First-principles data

With an independent-particle absorption spectrum (r2SCAN, shifted to HSE06's gap), we obtain for chalcopyrite MgSiAs2 (I-42d) a limiting solar efficiency of a film 50 nm thick of 3.9 % and a calculated height of the onset of absorption above the band gap of 0.75 eV.